[transition-state theory with Eckart tunneling on PW6B95-D3(BJ)//ωB97X-D3(BJ)] gas-phase silylation Mo((CH3)3CN)2(N(CH3)2)2 + Si2H6 → Mo((CH3)3CN)2(N(CH3)2)(SiH3) + SiH3N(CH3)2 (remark: not checked against measurements): log₁₀ of the second-order rate constant (cm³ molecule⁻¹ s⁻¹) in the infinite-pressure limit at 100 °C = -25.7, log₁₀ of the second-order rate constant (cm³ molecule⁻¹ s⁻¹) in the infinite-pressure limit at 200 °C = -23.9, log₁₀ of the second-order rate constant (cm³ molecule⁻¹ s⁻¹) in the infinite-pressure limit at 300 °C = -22.7, log₁₀ of the second-order rate constant (cm³ molecule⁻¹ s⁻¹) in the infinite-pressure limit at 400 °C = -21.8
[HSE06-D3//r2SCAN+rVV10] HfCp2Me2 adsorbed on amorphous SiO2 with 4.1 OH per nm², coverage 0.69 per nm², intact (remark: the same calculation in r2SCAN+rVV10 missed its lab check; one small patch, and a learned potential made the glass; the surface is metastable, as it has a lower form): adsorption energy, defined as E(adsorbate/surface) − E(surface) − E(free adsorbate) = -1.33 eV
[harmonic transition-state theory on optB88-vdW//rev-vdW-DF2] *BHOH → *BOH + *H over Mo(110) (remark: the same calculation in rev-vdW-DF2 missed its lab check on barriers): log10 of the rate constant of the forward reaction in s⁻¹ at 200 °C = 12.2, log10 of the rate constant of the forward reaction in s⁻¹ at 300 °C = 12.4, log10 of the rate constant of the forward reaction in s⁻¹ at 400 °C = 12.5, 300 °C reverse rate constant per site at unit coverages, log10(k/s⁻¹) = 10.1
[HSE06 ΔSCF on r2SCAN+rVV10 geometries] bare a-InGaZnO4, surface O atom (bonded to 3 Zn, and to Ga of the adsorbate; 1.6 Å below the adsorbate-free surface's top heavy atom) beside intact adsorbed GaEt3, coverage 0.86 per nm² (remark: its lab check passed, but had no case like this; one small patch, and a learned potential made the glass; partly dissociated, with a bond stretched by over 18%; at best metastable, as a reacted form is lower): oxygen 1s ionisation energy referred to the adsorbate-free surface's vacuum level after calibration against a single measured line = 536.40 eV, O 1s binding energy shift relative to the substrate peak = 0.36 eV
[HSE06] rutile (TiO2), Sb_Ti center (remark: this method missed its lab check on levels): 300 K emission peak width (FWHM) for capture of a VBM hole by the 0 charge state = 0.64 eV
[r2SCAN+rVV10] fluorinated (-111) facet of m-HfO2 carrying 18.3 F per square nanometre, ligand transfer F* + Si(CH3)4 → CH3* + SiF(CH3)3, which hands CH3 to a top Hf atom (originally bonded to 5 F and 3 O), 1.31 nm² cell (remark: other bonds change too; the product has a lower form; the starting site has a lower form; the surface is metastable, as it has a lower form): C-Hf distance of the newly formed bond in the product = 2.19 Å
[RPBE//r2SCAN+rVV10] Si(100)-(2×1), with one H on each dimer atom, reaction Si-H* + HfCl4 → Si-Cl* + HfHCl3 (ligand's swap with surface hydrogen), 1.18 nm² cell (remark: not checked against measurements): reactant adsorption energy (negative if bound) = 0.41 eV, reaction energy ΔE, separated reactants → separated products = 1.18 eV, energy of reaction from isolated reactants to adsorbed products, before any product desorbs = 1.46 eV, desorption energy E_des (gaseous product) = -0.29 eV
[binary-encounter-Bethe (BEB) theory on Hartree-Fock orbitals with an ωB97M-V threshold] gaseous SiH2Cl, name: chlorosilyl radical (remark: not checked against measurements): total ionisation cross section σ_ion for 70 eV electrons = 7.23 Å², total ionisation cross section σ_ion for 100 eV electrons = 6.78 Å², total ionisation cross section σ_ion for 200 eV electrons = 5.08 Å², total ionisation cross section σ_ion for 500 eV electrons = 2.84 Å², total ionisation cross section σ_ion for 1000 eV electrons = 1.69 Å²
[harmonic transition-state theory on RPBE//rev-vdW-DF2] CHOH(a) → CH(a) + OH(a) on the platinum (111) surface: log10 of the rate constant of the forward reaction in s⁻¹ at 200 °C = 0.7, log10 of the rate constant of the forward reaction in s⁻¹ at 300 °C = 2.9, log10 of the rate constant of the forward reaction in s⁻¹ at 400 °C = 4.4, 300 °C reverse rate constant per site at unit coverages, log10(k/s⁻¹) = 6.2
[ωB97M-V//ωB97X-D3(BJ)] the gas-phase ion-pair formation e⁻ + WF5(OtBu) → WF5⁻ + OtBu⁺ (rearranged) + e⁻ (remark: not checked against measurements): thermochemical threshold at 0 K = 7.44 eV
[HSE06 (relaxed in HSE06)] N-doped amorphous In-Zn-O (one N_O, In:Zn = 1:3), at an O site originally bonded to Zn at 2.02 Å, In at 2.11 Å, In at 2.11 Å, In at 2.45 Å, Fermi level at the conduction band minimum, against ½N2 and ½O2 (remark: a learned potential made the glass; not checked against measurements, and a related check on crystals missed; one site in one model): ΔEf (charge +1) = 5.23 eV, ΔEf (charge 0) = 4.58 eV, ΔEf (charge -1) = 4.15 eV
[r2SCAN+rVV10] Pca2_1 ZrO2:Al with 6.25% Al on the cation sublattice and 1.56% compensating plus 1.56% uncompensated V_O on the O sublattice, stress-free, one quasi-random Zr30Al2O62 cell, uniform polarization reversal with oxygen crossing the cation planes, through Pbcm (remark: not checked against measurements): polarization reversal barrier = 128.1 meV per formula unit, energy offset of the reversed-polarization state from the starting state, without dopant migration = 36.0 meV per formula unit, spontaneous polarisation along c, taken as half the switched charge = 71.9 μC cm⁻²
[optB88-vdW//rev-vdW-DF2] SiBrCl3 adsorbed on Si/Ti-terminated C54-TiSi2(131) (axes a < b < c) (remark: the same calculation in rev-vdW-DF2 missed its lab check): energy of adsorption (negative = exothermic) = -1.03 eV, energy of formation from HCl(g), SiH4(g), HBr(g) and H2(g) = -4.23 eV
[r2SCAN+rVV10 on rev-vdW-DF2 geometries] bare Cu(111), ordered monolayer of the thiol C11H22S (R-SH → RS* + ½ H2, R = undec-10-enyl) (remark: this kind of calculation missed its lab check; without the metal adatoms that real thiolates bind): energetically most favorable coverage on a per-molecule basis (out of 3.64, 4.55 and 5.21) = 3.64 molecules/nm²
[r2SCAN] zinc-blende SiGe (F-43m), interstitial F next to interstitial O, an ordered alloy, charge -1, Cs symmetry, atom: the defect's O, with 1 Si and 1 Ge as neighbours (remark: the defect has a further local mode, which wasn't calculated): bond angle θ(Si-O-Ge) = 127 deg
[HSE06 on r2SCAN geometries] amorphous In-Zn-O with In:Zn = 1:1, Zn atom (bonded to 4 O; 3.54 Å from the defect) at interstitial H (charge -1; as H on metal; nearest metals In at 1.8 Å, In at 2.0 Å, In at 2.9 Å, In at 2.9 Å and In at 3.0 Å) (remark: such values missed their lab check; a learned potential made the glass; usually not the lowest form at this charge; the sign means little, as η is near 1): electric quadrupole interaction constant C_Q(⁶⁷Zn) = 15.1 MHz
[rev-vdW-DF2//r2SCAN+rVV10] GaN(0001) with a mixed 3:1 OH:H2O termination, one group on every top Ga atom, reaction OH* + aniline → NHPh* + H2O, 1.05 nm² cell (remark: not checked against measurements; other bonds change too; the polar slab has an unscreened field; the slab has a lower form): ΔE_rxn (separated reactants → adsorbed products) = -0.18 eV, overall reaction energy, separated reactants to separated products = 0.52 eV, desorption energy E_des of the gas-phase product = 0.71 eV
[transition-state theory on optB88-vdW//r2SCAN+rVV10 (no better than guessing on published processes)] bare W(110) versus amorphous Si3N4 with 4.3 NH2 and 4.3 NH per nm², initial uptake of dichlorobis(cyclopentadienyl)hafnium after the inhibitor acetylacetone (enol) (100 Pa; a full layer wherever it stays), precursor at 10 Pa (remark: r2SCAN+rVV10 missed its lab check on sticking probabilities; first steps on ideal surfaces, not a film's selectivity; one patch of a glass that a learned potential made; the limits are for a further step that takes 1 s or no time; the reference surface relaxed to a lower form; the slab has a lower form; this approach missed its lab check on selectivity; uptake on W(110) may be too high): lower limit of log_10[R_uptake(W(110))/R_uptake(Si3N4)] at 150 °C = 46.0, lower limit of log_10[R_uptake(W(110))/R_uptake(Si3N4)] at 250 °C = 34.8, lower limit of log_10[R_uptake(W(110))/R_uptake(Si3N4)] at 350 °C = 27.2, upper end of the range of log10(rate on W(110) / rate on Si3N4) for uptake at 150 °C = 98.1, upper end of the range of log10(rate on W(110) / rate on Si3N4) for uptake at 250 °C = 79.5, upper end of the range of log10(rate on W(110) / rate on Si3N4) for uptake at 350 °C = 66.8
[optB88-vdW//rev-vdW-DF2] reaction Ir(C2H4)2(acac)* → Ir(C2H4)(acac)* + C2H4* on Ir(211), acac: acetylacetonate (remark: this method puts whole depositions too far uphill): reaction energy for separately adsorbed reactants and products = -2.33 eV
[r2SCAN with HSE06 band edges] CuAu-I Ga0.5Al0.5As, Pb_Al center, an ordered alloy (remark: spin-orbit coupling matters here, and is left out; a charge may not be stable; this method missed its lab check): (0/1-) defect level above the top of the valence band = 1.80 eV, (0/1-) defect level below the bottom of the conduction band = 0.04 eV
[r2SCAN] substitution of Si by Sb at the coherent interface formed by C54 TiSi2(001) and the O-terminated (0001) surface of α-quartz SiO2, one solute atom per 0.59 nm², matched at 1:1 surface cells, rotated by 0.1°, SiO2 strained by -2.9% and -3.4%, with a the shortest axis and c the longest (remark: this method missed its lab check; an idealized interface, with no sites tried inside the SiO2; the host has moments that may be an artifact; the conductor would break within itself first; the fracture surfaces are metastable; the bare oxygen-rich face may have a lower form): free-surface minus interface segregation energy per solute atom (Rice-Wang, negative = embrittling), with the solute on the TiSi2 fracture surface = -0.91 eV, change in Griffith work of interfacial separation due to the solute, per unit area, solute on the TiSi2 free surface after cleavage = -0.25 J/m2
[r2SCAN] amorphous In2O3, In atom (neighbours O at 2.08, 2.19, 2.21, 2.23 and 2.48 Å; H at 1.82 Å; nearest metal In at 3.29 Å; 1.82 Å from the defect) at interstitial H (charge -1; as H on metal; nearest metals In at 1.8 Å, In at 2.0 Å, In at 3.1 Å, In at 3.4 Å and In at 3.4 Å) (remark: not checked against measurements; a learned potential made the glass; usually not the lowest form at this charge; includes a lasting rearrangement of the glass; without the cell's charged background, about 0.2 eV higher per unit of positive charge; with the core hole its sign may differ): initial-state In 1s core-level shift (CLS) from the mean In binding energy in the defect-free film = 0.05 eV, In 1s BE shift (initial state only, same atom, defective minus pristine) = -0.06 eV
[r2SCAN+rVV10] pristine NiSi(010) in the Pnma setting with b as the smallest lattice parameter, C atom (bonded to H and 2 C; one of 2 alike) of intact adsorbed MgCp2, coverage 0.89 per nm² (remark: the thin slab distorts; the surface is metastable, as it has a lower form; partly dissociated, with a bond stretched by over 18%; at best metastable, as a reacted form is lower): bond length d(C-H) = 1.08 Å, minimum C–C bond length = 1.37 Å, longest C-C bond distance = 1.44 Å, Δz above the uppermost heavy atom of the adsorbate-free surface = 3.2 Å
[binary-encounter-Bethe (BEB) theory on Hartree-Fock orbitals with an ωB97M-V threshold] gaseous InF(OH), name: fluoro(hydroxo)indium (remark: not checked against measurements): total ionisation cross section σ_ion for 10 eV electrons = 0.0533 Å², total ionisation cross section σ_ion for 12 eV electrons = 0.219 Å², total ionisation cross section σ_ion for 15 eV electrons = 0.588 Å², total ionisation cross section σ_ion for 20 eV electrons = 1.71 Å², total ionisation cross section σ_ion for 30 eV electrons = 3.46 Å², total ionisation cross section σ_ion for 50 eV electrons = 5.45 Å²
[RPBE on rescaled rev-vdW-DF2 geometries] inward diffusion of O at the Al/Co-terminated CoAl(110) surface, 1.5 O atoms/nm², from its most stable site up to 2.15 Å deep to that 2.15 to 4.3 Å deep (remark: not checked against measurements): energy barrier for the entire pathway, neglecting zero-point vibrational energy = 0.67 eV
[RPBE] a single Ir adatom at a B step (with a triangular microfacet) of Rh(111) (remark: the same calculation in r2SCAN+rVV10 missed its lab check on metal adatoms; the adatom is metastable, as it's lower once it enters or rearranges the surface): adatom binding energy at the foot of the step, relative to the free atom (negative if bound) = -5.444 eV
[LAK] orthorhombic La-Co-Al compound LaCoAl4 (Pmma, No. 51), r2SCAN structure, axes b < c < a: G/A (ballistic) across (001) = 0.109 ×10¹⁵ S/m², G/A (ballistic) across (100) = 0.103 ×10¹⁵ S/m², G/A (ballistic) across (010) = 0.0849 ×10¹⁵ S/m², G/A (ballistic) across (110) = 0.0944 ×10¹⁵ S/m², G/A (ballistic) across (101) = 0.112 ×10¹⁵ S/m², G/A (ballistic) across (011) = 0.0959 ×10¹⁵ S/m²
[r2SCAN] non-crystalline In–Ga–Zn oxide with [In]:[Ga]:[Zn] = 1:1:2, O atom (bonded to 1 In, 1 Ga and 2 Zn; 3.73 Å from the defect) at interstitial H (charge +1; as a hydroxyl; nearest metals Zn at 2.3 Å, In at 2.5 Å, Zn at 2.6 Å, In at 2.7 Å and Zn at 3.2 Å) (remark: such values missed their lab check; a learned potential made the glass): ¹⁷O quadrupole coupling C_Q (eQV_zz/h) = -1.61 MHz, electric-field-gradient (EFG) asymmetry η = 0.78
[r2SCAN] amorphous In-Ga-Zn oxide (In:Ga:Zn = 1:1:4), In atom (bonded to 5 O; 2.80 Å from the defect) at interstitial H (charge -1; as a hydroxyl; nearest metals Zn at 2.5 Å, Zn at 2.6 Å, In at 2.7 Å, In at 2.8 Å and Zn at 2.9 Å) (remark: such values missed their lab check, which had only other elements; a learned potential made the glass; it may ionize in a larger cell; metals trap two of the electrons, and in HSE06 such forms are almost never as stable as charge +1; the sign means little, as η is near 1): ¹¹⁵In quadrupole coupling C_Q (eQV_zz/h) = -130 MHz, electric-field-gradient (EFG) asymmetry η = 0.95
[LAK on r2SCAN geometries] non-crystalline In–Ga–Zn oxide with [In]:[Ga]:[Zn] = 2:1:1, O atom (bonded to 2 In and 1 Zn; 3.39 Å from the defect) (the lower in coupling of 2 such) at an O vacancy (charge +2; the missing O was bonded to 4 In; nearest metals In at 2.1 Å, In at 2.2 Å, In at 2.6 Å, In at 2.9 Å and In at 3.5 Å) (remark: such values missed their lab check; a learned potential made the glass): ¹⁷O quadrupole coupling C_Q (eQV_zz/h) = 3.10 MHz
[r2SCAN ΔSCF on HSE06 geometries] HfSiO4/Si(001), Si atom (bonded to 4 O at 1.60 to 1.63 Å; 7.6 Å into the amorphous HfSiO4 from the interface) in a stack (remark: atoms' shifts narrowly missed their lab check; one small model of the interface; the frozen core made Si's shifts 12% too large in test molecules; includes this model's interface dipole): Si 2p core-electron binding energy shift (ΔCEBE), with the average inside the silicon set to zero = 3.27 eV
[B2GP-PLYP-D3(BJ)//ωB97X-D3(BJ)] gaseous RuHF3, name: trifluorohydridoruthenium (remark: not checked against measurements; a ground state's spin is unsure): IP_vert = 10.64 eV, adiabatic IE = 10.41 eV, vertical electron affinity = 1.53 eV, adiabatic electron affinity (AEA) = 3.19 eV